Computed values

| Compound | Space group | Case | Method | Remark | Result |
|---|---|---|---|---|---|
| amorphous In-Ga-Zn oxide (In:Ga:Zn = 2:1:2) | - | O atom (bonded to 1 In, 1 Ga and 2 Zn; 2.96 Å from the defect) at an O vacancy (charge 0; the missing O was bonded to 1 In and 3 Zn; nearest metals Zn at 1.5 Å, Zn at 1.6 Å, In at 2.0 Å, Zn at 3.1 Å and Ga at 3.6 Å) | r2SCAN | such values missed their lab check; a learned potential made the glass | quadrupole coupling C_Q of ¹⁷O -2.25 MHz; field-gradient asymmetry η 0.04 |
| low-density amorphous InGaZnO4 (4.75 g/cm³) | - | In atom (bonded to 5 O at 2.06 to 2.26 Å), defect-free, quenched sample 6 | HSE06 on r²SCAN geometries | such values missed their lab check, which had only other elements; a learned potential made the glass | quadrupole coupling C_Q of ¹¹⁵In 336 MHz |
| amorphous oxide with a metal composition of In:Ga:Zn = 3:2:1 | - | O atom (bonded to 2 In and 2 Ga; 2.57 Å from the defect) at interstitial H (charge -1; as H on metal; nearest metals In at 1.7 Å, In at 2.0 Å, Ga at 2.6 Å, Ga at 2.7 Å and Ga at 3.5 Å) | HSE06 on r²SCAN geometries | such values missed their lab check; a learned potential made the glass; usually not the lowest form at this charge | quadrupole coupling C_Q of ¹⁷O -3.07 MHz |
| an isolated pair of neutral Rb and Hg atoms | - | lowest electronic state found, head-on collision, by centre-of-mass energy | scalar-relativistic MP2 | not checked against measurements | distance of closest approach (at 1 eV) 2.659 Å; distance of closest approach (at 3 eV) 2.301 Å; distance of closest approach (at 10 eV) 1.887 Å; distance of closest approach (at 30 eV) 1.547 Å; distance of closest approach (at 100 eV) 1.225 Å; distance of closest approach (at 300 eV) 0.969 Å |
| the 180° domain wall on (11-20) in wurtzite ZnO | - | the armchair inversion boundary, at -3% biaxial strain across the polar axis | r²SCAN+rVV10 | this method missed its lab check | expansion across the wall 10 pm |
| gaseous ZrHCl | - | name: chlorohydridozirconium | CCSD(T)//ωB97X-D3(BJ) | not checked against measurements | vertical ionization energy 7.27 eV; adiabatic ionization energy 7.02 eV; adiabatic electron affinity 1.22 eV; anion vertical detachment energy 1.30 eV |
| cubic Y2O3 | #206 | N substituting for O neighboring the O vacancy, in the lowest form on its migration path | PBEsol | a rival form or path lies close; not checked against measurements | relaxation volume (charge +1, Fermi level at the valence band top) 4.1 Å³; relaxation volume (charge +1, Fermi level at the conduction band bottom) 8.2 Å³ |
| amorphous oxide with a metal composition of In:Ga:Zn = 3:1:1 | - | O atom (bonded to 3 In and 1 Zn; 2.78 Å from the defect) at an O vacancy holding two H (charge +2; as one H on metal and a hydroxyl; the missing O was bonded to 1 In and 3 Zn; nearest metals In at 2.0 Å, Zn at 2.1 Å, Zn at 2.3 Å, Zn at 2.8 Å and Zn at 3.1 Å) | r2SCAN | such values missed their lab check; a learned potential made the glass | quadrupole coupling C_Q of ¹⁷O 2.47 MHz; field-gradient asymmetry η 0.57 |
| the reaction WF2* → WF* + F* on Si-terminated tetragonal WSi2(112) | - | - | harmonic transition-state theory on rev-vdW-DF2 | this method missed its lab check on barriers | log10 of the forward rate constant in s⁻¹ (200 °C) 11.9; log10 of the forward rate constant in s⁻¹ (300 °C) 12.0; log10 of the forward rate constant in s⁻¹ (400 °C) 12.0; log10 of the backward rate constant in s⁻¹ (300 °C, per site at unit coverages) 0.8 |
| H loss from cyclo[C(CHCH)CHCHCHCH]* to the surface, giving cyclo[C(CHC)CHCHCHCH]* + H*, on Ir(111) | - | - | RPBE//rev-vdW-DF2 | not checked against measurements | reaction energy (each species adsorbed separately) 0.09 eV |
| gaseous GaH(NH2)2 | - | name: diamidohydridogallium | r²SCAN-D4//ωB97X-D3(BJ) | not checked against measurements | adiabatic ionization energy 8.62 eV |
| a-TiO2 with a surface OH coverage of 4.1 per nm² | - | reaction O-H* + Ru(EtCp)2 → O-Ru(EtCp)* + EtCpH (Ru(EtCp)2 = bis(ethylcyclopentadienyl)ruthenium) at a full inhibitor layer of pyridine (bound by pyridine + H* → C5H6N*; 1.4 per nm²), less one molecule per cell,, 1.46 nm² cell | optB88-vdW//r²SCAN+rVV10 | not checked against measurements; one patch of a glass that a learned potential made | transition-state energy (relative to the separated reactants) 0.56 eV; activation barrier (from the adsorbed state) 1.69 eV; shift of the transition-state energy by the inhibitor (inhibited less uninhibited surface, each at its best site) 0.53 eV; reaction energy (from the separated reactants to the adsorbed products) -0.22 eV; reaction energy (from the separated reactants to the separated products) 0.88 eV |
| Ni(CO)4 adsorbed on the CH3-precovered (3.2 nm⁻²), Al/Ni-terminated NiAl(110) surface | - | 0.94 nm² cell | r²SCAN+rVV10//rev-vdW-DF2 | the same calculation in rev-vdW-DF2 missed its lab check on clean surfaces; it may split as it lands | adsorption energy (negative if bound) -2.28 eV |
| bare Mo(110) | - | MoCl5 adsorbed on a full inhibitor layer of acetone (bound by acetone → C3H5O* + ½ H2; 4.6 per nm²), less one molecule per cell,, 1.54 nm² cell | transition-state theory on rev-vdW-DF2//r²SCAN+rVV10 | not checked against measurements; the inhibitors move aside, over an unknown barrier; with estimated vibrations | Arrhenius activation energy of molecular desorption (400 °C) 4.12 eV; log10 of the rate constant of molecular desorption in s⁻¹ (250 °C) -21.7; log10 of the rate constant of molecular desorption in s⁻¹ (400 °C) -12.8; log10 of the rate constant of molecular desorption in s⁻¹ (550 °C) -7.2 |
| bare (110) face of tungsten | - | reaction Hf(OtBu)4 → Hf(OtBu)3* + OtBu* (Hf(OtBu)4 = tetrakis(tert-butoxo)hafnium) at a full inhibitor layer of trimethoxy(propyl)silane (bound by Si(nPr)(OMe)3 → SiC5H13O2* + CH2O* + ½ H2; 2.0 per nm²), 1.48 nm² cell, gas at 10 Pa | transition-state theory on r²SCAN+rVV10 | not checked against measurements; from a constrained structure, not a true saddle; the inhibitors move aside, over an unknown barrier; with estimated vibrations | log10 of the prefactor of the reaction from the adsorbed state in s⁻¹ (250 °C) 9.8; log10 of the rate constant of the reaction from the adsorbed state in s⁻¹ (250 °C) -32.9 |
| bilayer of WSSe (Se-W-S from the bottom) on MoSSe (S-Mo-Se from the bottom) in AbA BcB stacking | - | sites lettered from the bottom, anions in capitals, strained to a common lattice | optB86b-vdW | not checked against measurements; sensitive to the choice of valence shells | interlayer spacing between the facing atomic planes 3.241 Å |
| free-standing Hf0.5Zr0.5O2 slab (parent phase: polar orthorhombic Pca21, orientation: (111), cation layers: 2) | - | polar axis c, Hf and Zr in alternate planes, with 1 × (F⁻ added on the positive face and O replaced by F on the negative face) per 45 Å² cell | r²SCAN+rVV10 | not checked against measurements | mean cation Bader charge in cation layer 1 (counted from the polarization's positive face) 2.66 e; mean cation Bader charge in cation layer 2 (counted from the polarization's positive face) 2.65 e |
| wurtzite-structure Al0.75Sc0.25N with 8.33% of its cation sites occupied by B | - | (0001) film at +1% biaxial strain, one quasi-random Al32Sc12B4N48 cell, lowest unconstrained path found for polarization reversal in 48 formula units | r²SCAN+rVV10 | - | volume per cation site (at the transition state) 21.98 Å³; c/a ratio (at the transition state) 1.495; calculated band gap (at the transition state) 2.99 eV |
| sapphire (Al2O3) | - | interstitial W, charge +1, spin 1/2, about Ci symmetry, nucleus: Al with 6 O at 1.83 to 1.98 Å, 3.69 Å from the atom with the most spin, mean of 2 alike | PBEsol on HSE06 geometries | the sign means little, as η is near 1 | quadrupole coupling eQVzz/h of ²⁷Al 2.91 MHz |
| 4H-SiC | - | Sr substituting for Si, 4H polytype, quasi-cubic (k) Si site, charge -2, no free-carrier scattering, averaged over directions | PBEsol (partly with r²SCAN force constants) + T-matrix and Boltzmann transport | the same calculation in r2SCAN missed its lab check on dopants that give free carriers; the defect's scattering is probably a little low; may not be converged in the phonon mesh; rough, as it's largely extrapolated to long waves; from a small supercell, whose images affect the defect strongly | lattice thermal conductivity at 300 K (1e21 defects/cm³) 41.7 W/(m K) |
| clean (100) surface of TiN | - | reaction [C6H18NSi2]* + Ru(EtCp)2 → EtCp* + [C6H18NSi2]Ru(EtCp)* (Ru(EtCp)2 = bis(ethylcyclopentadienyl)ruthenium) at a full inhibitor layer of hexamethyldisilazane (bound by SiMe3(NHSiMe3) → Si2C6H18N* + ½ H2; 1.7 per nm²), less one molecule per cell,, 1.78 nm² cell | optB88-vdW//r²SCAN+rVV10 | not checked against measurements; from a constrained structure, not a true saddle; its electronic state is in doubt | transition-state energy (relative to the separated reactants) 1.99 eV; activation barrier (from the adsorbed state) 3.50 eV |
| Si-N cleavage in SiH2(NH2)-NHSiH3 (cluster model of H-rich nitride or polysilazane, water as reactant and solvent, assisted by H3PO4) | - | 3 further explicit waters, etchant at 1 mol/L, associative path | r²SCAN-D4/SMD//B3LYP-D4 | this method missed its lab check; probably overstates the barrier, as another protonated group would leave first; ωB97M-V's Si-N barriers are far below those from measured etch rates | Gibbs energy barrier at 25 °C (largest rise from the reactants or any minimum reached first) 30.6 kJ/mol; log10 of the Eyring rate per bond in s⁻¹ (25 °C, 1 mol/L of etchant) 7.4 |
| cuprite Cu2O | - | N substituting for O neighboring interstitial H, charge 0, atom: N with 1 H at 1.05 Å and 4 Cu at 1.84 to 1.92 Å, part of the defect | HSE06 ΔSCF on r²SCAN geometries | such values missed their lab check | core-level N 1s binding-energy shift (relative to N on O's site at charge -1) 2.29 eV |
| bare Pnma-NiSi(010) (shortest cell edge along b) | - | Cl atom (bonded to Si of the surface) of reacted GaCl3 (split into Cl2Ga (on Ni and Si) and Cl (on Si)), coverage 0.89 per nm² | r²SCAN+rVV10 | the thin slab distorts; the surface is metastable, as it has a lower form; other products may be lower | bond length Cl-Si (to the surface) 2.08 Å; height above the adsorbate-free surface's top heavy atom 2.0 Å |